Simulation summary

| Crystal | Theory | Remark | Result |
|---|---|---|---|
| ErAu/Ge(110) interface | r2SCAN with HSE06 band edges | this method failed its lab check; 4f levels left out | φ_Bn 0.51 eV; φ_Bp 0.14 eV |
| film of Ca(110) on YPtSb(110) | r2SCAN+rVV10 with HSE06 band edges | this method failed a lab check: a barrier's change between two metals on one substrate | φ_Bn 0.64 eV; φ_Bp 0.00 eV |
| TaB2 on ZnO(10-10) | r2SCAN with HSE06 band edges | this method failed its lab check | φ_Bn -0.05 eV; φ_Bp 2.55 eV |
| Pb(001)/LiF(001) (rock salt type) | r2SCAN+rVV10 with HSE06 band edges | - | φ_Bn 6.26 eV |
| Cmcm TiSi2(010) on F-43m VFeSb(100) | r2SCAN+rVV10 with HSE06 band edges | this method failed a lab check: a barrier's change between two metals on one substrate | φ_Bn 0.46 eV; φ_Bp 0.98 eV |
| MgEr/β-Ga2O3(100) interface | r2SCAN with HSE06 band edges | this method failed its lab check; 4f levels left out | φ_Bn 0.06 eV; φ_Bp 4.13 eV |
| film of Fe4N(111) on WS2(0001) | r2SCAN+rVV10 with HSE06 band edges | this method failed a lab check: a barrier's change between two metals on one substrate | φ_Bn 0.55 eV; φ_Bp 0.95 eV |
| film of Mo5Si3(100) on AgCd2GaS4(100) | r2SCAN+rVV10 with HSE06 band edges | this method failed a lab check: a barrier's change between two metals on one substrate | φ_Bn 0.21 eV; φ_Bp 2.01 eV |
| a-Al0.5Si0.5O1.27N0.32/InAlAs2 interface | r2SCAN with hybrid band edges | a learned potential made the glass; this method failed its lab check | conduction band offset of Al0.5Si0.5O1.27N0.32 with respect to InAlAs2 2.315 eV; valence band offset of InAlAs2 with respect to Al0.5Si0.5O1.27N0.32 3.218 eV |
| Ir(001)/Li3PO4(110) (lithiophosphate type) | r2SCAN+rVV10 with HSE06 band edges | - | φ_Bn 4.86 eV |
| ErPt2/InGaP2(001) interface | r2SCAN with HSE06 band edges | this method failed its lab check; 4f levels left out | φ_Bn 0.90 eV; φ_Bp 0.84 eV |
| Sc3Si5 on Si(001), with segregated As | r2SCAN with HSE06 band edges | this method failed its lab check | φ_Bn 0.04 eV; φ_Bp 1.08 eV |
| NbNi3/3C-SiC(110) interface | r2SCAN with HSE06 band edges | this method failed its lab check | φ_Bn 0.51 eV; φ_Bp 1.71 eV |
| Ni(001) on SrMoO4(001) (scheelite structure) | r2SCAN+rVV10 with HSE06 band edges | - | φ_Bn 0.97 eV |
| Zr2Pd/Ga2AsP(001) interface | r2SCAN with HSE06 band edges | this method failed its lab check | φ_Bn 0.92 eV; φ_Bp 0.89 eV |
| SnS2 monolayer on an Au(100) electrode | r2SCAN+rVV10 with HSE06 band edges | this method failed a lab check: a barrier's change between two contacts, against spectra | φ_Bn 0.164 eV; φ_Bp 2.299 eV |
| Fm-3m TaN(100) on I4/m Ba2CaWO6(110) | r2SCAN+rVV10 with HSE06 band edges | this method failed a lab check: a barrier's change between two metals on one substrate | φ_Bn 0.28 eV; φ_Bp 3.96 eV |
| MgPd/3C-SiC(110) interface | r2SCAN with HSE06 band edges | this method failed its lab check | φ_Bn 0.28 eV; φ_Bp 1.95 eV |
| ZrIr2/c-BN(001) interface | r2SCAN with HSE06 band edges | this method failed its lab check | φ_Bn 3.38 eV; φ_Bp 2.40 eV |
| film of Ti5Al2C3(0001) on Cu2GeSe3(010) | r2SCAN+rVV10 with HSE06 band edges | this method failed a lab check: a barrier's change between two metals on one substrate | φ_Bn -0.19 eV; φ_Bp 0.68 eV |
| film of Fe(111) on TlInTe2(110) | r2SCAN+rVV10 with HSE06 band edges | this method failed a lab check: a barrier's change between two metals on one substrate | φ_Bn 0.25 eV; φ_Bp 0.66 eV |
| SrVO3 on 4H-SiC(0001) | r2SCAN with HSE06 band edges | this method failed its lab check | φ_Bn 0.46 eV; φ_Bp 2.67 eV |
| Nb3Pt/CdS(0001) interface | r2SCAN with HSE06 band edges | this method failed its lab check | φ_Bn 0.01 eV; φ_Bp 2.15 eV |
| film of Zn(0001) on SnO2(110) | r2SCAN+rVV10 with HSE06 band edges | this method failed a lab check: a barrier's change between two metals on one substrate | φ_Bn -0.25 eV; φ_Bp 3.10 eV |